First-principles data

ilmenite TiNiO3, (0001) slab, 4.6 Å slab by PBE → maximum atom-resolved spin moment 1.534 μ_B
AlRbGeO4 [P63] by PBE → a-axis lattice constant 5.413 angstrom, c-axis length 9.182 angstrom, density 3.550 g cm⁻³, nearest-neighbor distance averaged over all atoms 1.950 angstrom, mean interatomic distance between rubidium and its 9 nearest neighbouring atoms 3.108 angstrom